Computed values

With PET-OMat-S (machine-learned potential), we obtain for trigonal Ti3HfSi2C6 (space group P3m1) a formation energy of -0.1 eV/atom.
With GGA-PBEsol, we obtain for rhombohedral In2SrP2 (space group R-3m) a formation energy of -0.6 eV/atom.
With PET-MAD-S 1.6+D3(BJ) (machine-learned potential), we obtain for InGa4BAs6 (space group P3m1) a formation energy of -0.2 eV/atom.
With r²SCAN, we obtain for tetragonal Al3CuP2Se2 (space group P-4m2) a formation energy of -0.7 eV/atom.
With DFT-LDA, we obtain for NbVN2 (space group Pmc21) (remark: doubtful: it includes the strain energy of another functional's geometry) a formation energy of -1.8 eV/atom.
Calculations on CuSnBi (space group F-43m) with PET-OMAD-S (machine-learned potential) yield a formation energy of 0.1 eV/atom.
With optB88-vdW, we obtain for W2TiSi2C5 (space group P3m1) a formation energy of 0.2 eV/atom.
Calculations on orthorhombic InY2La (space group Pmm2) with r²SCAN yield a formation energy of -0.3 eV/atom.
With r²SCAN, we obtain for rhombohedral Na5Ge2 (space group R-3m) a formation energy of -0.1 eV/atom.
With r²SCAN, we obtain for InGeI2Br (space group Cm) a formation energy of -0.6 eV/atom.
Calculations on cubic PdLa3Ba (space group Pm-3m) with PET-OMAD-S (machine-learned potential) yield a formation energy of -0.1 eV/atom.
Calculations on Ni3Si (space group Pm-3m) with MACE-MPA-0 (machine-learned potential) yield a formation energy of -0.4 eV/atom. In experiments on it, the formation enthalpy is -149.1 kJ/mol (298 K).
With GGA-PBEsol, we obtain for tetragonal Zr3Te (space group P4/mmm) a formation energy of 0.2 eV/atom.
Calculations on orthorhombic Al3Ti2 (space group Fdd2) with MS2 (remark: doubtful: it includes the strain energy of another functional's geometry) yield a formation energy of -0.4 eV/atom.
Calculations on rhombohedral SnCuTe2 (space group R-3m) with r²SCAN yield a formation energy of -0.1 eV/atom.
With GGA-PBEsol, we obtain for Cu2B2STe3 (space group C2) a formation energy of 0.0 eV/atom.
With HSE, we obtain for rhombohedral RhKTe2 (space group R-3m) a formation energy of -0.8 eV/atom.
Calculations on orthorhombic RhAgGeS4 (space group Imma) with GGA-PBEsol yield a formation energy of -0.5 eV/atom.
With PET-OMat-S (machine-learned potential), we obtain for LaCoSn5 (space group P4/mmm) a formation energy of -0.3 eV/atom.
With SCAN+rVV10, we obtain for chalcopyrite magnesium silicon diphosphide (remark: doubtful: it includes the strain energy of another functional's geometry) a formation energy of -0.5 eV/atom.
Calculations on hexagonal SnZnCa (space group P63/mmc) with PET-OMAD-S (machine-learned potential) yield a formation energy of -0.5 eV/atom.
Calculations on chalcopyrite zinc germanium dinitride with PET-MAD-S 1.6 (machine-learned potential) yield a formation energy of -0.4 eV/atom.
With BEEF-vdW, we obtain for monoclinic Ga4Ba2TeSe7 (space group Pm) a formation energy of -1.1 eV/atom.
Calculations on tetragonal SnMg4SiO8 (space group I-4) with r²SCAN yield a formation energy of -2.6 eV/atom.
With PET-OMat-S (machine-learned potential), we obtain for tetragonal Ir3Nb2Mg (space group P4/mmm) a formation energy of -0.5 eV/atom.
Calculations on monoclinic LiH3SO (space group C2/m) with r²SCAN (remark: doubtful: it includes the strain energy of another functional's geometry) yield a formation energy of -0.9 eV/atom.
With HSE, we obtain for HfZrAu2 (space group Pmmm) a formation energy of -0.4 eV/atom.
Calculations on tetragonal PtMoNb2 (space group P4/mmm) with MACE-MPA-0 (machine-learned potential) yield a formation energy of -0.3 eV/atom.
Calculations on monoclinic ZrTeS4 (space group P2/m) with rVV10 yield a formation energy of -0.9 eV/atom.
With HSE, we obtain for Ce3Tl3Se2STe3 (space group Cm) a formation energy of -1.7 eV/atom.
Calculations on monoclinic Al2RbKS4 (space group Pm) with GGA-PBEsol yield a formation energy of -1.3 eV/atom.
Calculations on monoclinic Sn4S2TeSe (space group Pm) with PET-MAD-S 1.6 (machine-learned potential) (remark: doubtful: it includes the strain energy of another functional's geometry) yield a formation energy of -0.4 eV/atom.